When CrGa2LiF6 in Fm-3m is calculated with r2SCAN+U, the formation energy is -2.48 eV/atom.